Calculated properties

Within HSE06@PBE, YNbO4 (yttrium niobate) [P2/c] is found to have a calculated lowest direct bandgap of 5.770 eV. In the lab, YNbO4 (C2/c) shows a band gap of 4.1 eV.
Within DFT-PBEsol, the (0 0 1) facet of karrooite (magnesium dititanate) [Cmcm] (film thickness 10.0 Å) is found to have a mean distance to the closest neighbouring atom of 1.840 Å, a height difference between the highest and lowest nuclei in the film of 8.956 Å and a minimum interatomic distance of 1.676 Å.
Within r2SCAN+D3(BJ), a 2D form of α-titanium trichloride (number of layers: 1) is found to have a mean distance to the closest neighbouring atom of 2.419 Å, a thickness excluding van der Waals radii of 2.780 Å and an a of 6.108 Å.
Within DFT-PBE, neutral V_Zr (site 2 of 6) in Zr2HfY [P3m1] (relative to the pure elements, supercell of 48 atoms) is found to have a defect formation energy of 2.35 eV.